First-principles data

Compound; Case; Functional; Remark; Base-10 logarithm of the rate constant (s⁻¹) at 800 °C, with the adsorbed state as the initial state; Base-10 logarithm of the rate constant (s⁻¹) at 1000 °C, with the adsorbed state as the initial state
H/Si(001)-(2×1); "reaction Si2H6(g) + H* → SiH3* + SiH4(g) (exchange with a surface group; the molecule's Si atom gives one of its own H atoms to the leaving group, and takes the surface's) at a surface Si atom, 2.36 nm² simulation cell"; transition-state theory on ωB97M-V//r2SCAN+rVV10; not checked against measurements; 3.8; 5.2